Task: estimate the PBEsol result for a sheet of MoSSe (+1.5% biaxial strain in its plane).
Answer: softest optical mode frequency at q = 0 (negative if unstable) 126.3 1/cm

Q: What does CHGNet 0.3.0 (machine-learned potential) give for 2H-SiC in P63mc (-0.75% biaxial strain in the (0001) plane)?
A: The softest optical mode frequency at q = 0 (negative if unstable) is 176.0 1/cm.